CsPaIrO6 (Imma), Mössbauer hyperfine parameters of 193Ir / r2SCAN / quadrupole splitting (Ir) 1.85 mm/s / field gradient Vzz (Ir) 11.9 ×10²¹ V/m² / field gradient's asymmetry (Ir) 0.20
La2YMg3Ir2Pt (Amm2), Mössbauer hyperfine parameters of 193Ir / r2SCAN / quadrupole splitting (Ir) 2.82 mm/s / field gradient Vzz (Ir) 17.1 ×10²¹ V/m² / field gradient's asymmetry (Ir) 0.65
La3IrAu (P-1), Mössbauer hyperfine parameters of 197Au / r2SCAN / quadrupole splitting (Au) 1.76 mm/s / field gradient Vzz (Au) 15.6 ×10²¹ V/m² / field gradient's asymmetry (Au) 0.64
La3Rh7Au2 (R-3m), 197Au Mössbauer spectrum / r2SCAN / quadrupole splitting (Au) -3.20 mm/s / field gradient Vzz (Au) -30.2 ×10²¹ V/m² / field gradient's asymmetry (Au) 0.00
YAuTe2 (Ima2), 197Au Mössbauer spectrum / r2SCAN+rVV10 / quadrupole splitting (Au) 2.43 mm/s / field gradient Vzz (Au) 20.4 ×10²¹ V/m² / field gradient's asymmetry (Au) 0.89
Mn2PdAu (Pmmm), 197Au Mössbauer spectrum / r2SCAN / quadrupole splitting (Au) -0.95 mm/s / field gradient Vzz (Au) -8.14 ×10²¹ V/m² / field gradient's asymmetry (Au) 0.79
Pd12Ag5Au (C2/m), Mössbauer hyperfine parameters of 197Au / r2SCAN / quadrupole splitting (Au) 0.25 mm/s
CeAuPb (P6_3/mmc), Mössbauer hyperfine parameters of 197Au / r2SCAN / quadrupole splitting (Au) 2.28 mm/s / field gradient Vzz (Au) 21.5 ×10²¹ V/m² / field gradient's asymmetry (Au) 0.02
CoIrGa2 (Fm-3m), 193Ir Mössbauer spectrum / r2SCAN / quadrupole splitting (Ir) 0.02 mm/s
LaIrCN (P4/nmm), Mössbauer hyperfine parameters of 193Ir / r2SCAN / quadrupole splitting (Ir) 2.00 mm/s / field gradient Vzz (Ir) 12.9 ×10²¹ V/m² / field gradient's asymmetry (Ir) 0.00
Y3Au2Si4 (C2/m), Mössbauer hyperfine parameters of 197Au / r2SCAN / quadrupole splitting (Au) 2.37 mm/s / field gradient Vzz (Au) 22.2 ×10²¹ V/m² / field gradient's asymmetry (Au) 0.19
Pd2AgAu (I4/mmm), Mössbauer hyperfine parameters of 197Au / r2SCAN / quadrupole splitting (Au) -0.44 mm/s / field gradient Vzz (Au) -4.13 ×10²¹ V/m² / field gradient's asymmetry (Au) 0.00
La2Cu4AuSn3 (P-4m2), Mössbauer hyperfine parameters of 197Au / r2SCAN / quadrupole splitting (Au) 2.10 mm/s / field gradient Vzz (Au) 19.8 ×10²¹ V/m² / field gradient's asymmetry (Au) 0.00
CmRhIr (Imma), Mössbauer hyperfine parameters of 193Ir / r2SCAN / quadrupole splitting (Ir) -3.29 mm/s / field gradient Vzz (Ir) -21.2 ×10²¹ V/m² / field gradient's asymmetry (Ir) 0.17
Mg6AuSn (P4/mmm), Mössbauer hyperfine parameters of 197Au / r2SCAN / quadrupole splitting (Au) -0.62 mm/s / field gradient Vzz (Au) -5.81 ×10²¹ V/m² / field gradient's asymmetry (Au) 0.00
Y3Ir2AuIn3 (P-62m), Mössbauer hyperfine parameters of 197Au / r2SCAN / quadrupole splitting (Au) 1.31 mm/s / field gradient Vzz (Au) 12.4 ×10²¹ V/m² / field gradient's asymmetry (Au) 0.00
SrAuScSe3 (P2_1/m), Mössbauer hyperfine parameters of 197Au / r2SCAN / quadrupole splitting (Au) 1.83 mm/s / field gradient Vzz (Au) 17.3 ×10²¹ V/m² / field gradient's asymmetry (Au) 0.08
Sc2IrGa5 (I4/mmm), 193Ir Mössbauer spectrum / r2SCAN / quadrupole splitting (Ir) 0.51 mm/s / field gradient Vzz (Ir) 3.34 ×10²¹ V/m² / field gradient's asymmetry (Ir) 0.00
CsAg2AuS2 (C2/m), Mössbauer hyperfine parameters of 197Au / r2SCAN+rVV10 / quadrupole splitting (Au) -5.26 mm/s / field gradient Vzz (Au) -49.5 ×10²¹ V/m² / field gradient's asymmetry (Au) 0.08
LaAuGe3 (I4mm), Mössbauer hyperfine parameters of 197Au / r2SCAN / quadrupole splitting (Au) -0.82 mm/s / field gradient Vzz (Au) -7.73 ×10²¹ V/m² / field gradient's asymmetry (Au) 0.00
Pd3AuGa4 (R3), 197Au Mössbauer spectrum / r2SCAN / quadrupole splitting (Au) 0.11 mm/s / field gradient Vzz (Au) 1.06 ×10²¹ V/m² / field gradient's asymmetry (Au) 0.00
ScRu2IrC (P4/mmm), Mössbauer hyperfine parameters of 193Ir / r2SCAN / quadrupole splitting (Ir) -1.51 mm/s / field gradient Vzz (Ir) -9.79 ×10²¹ V/m² / field gradient's asymmetry (Ir) 0.00
SrMg5Au2 (Immm), 197Au Mössbauer spectrum / r2SCAN / quadrupole splitting (Au) -0.68 mm/s / field gradient Vzz (Au) -6.33 ×10²¹ V/m² / field gradient's asymmetry (Au) 0.23
Ti4AuInN2 (P-6m2), Mössbauer hyperfine parameters of 197Au / r2SCAN / quadrupole splitting (Au) -4.04 mm/s / field gradient Vzz (Au) -38.1 ×10²¹ V/m² / field gradient's asymmetry (Au) 0.00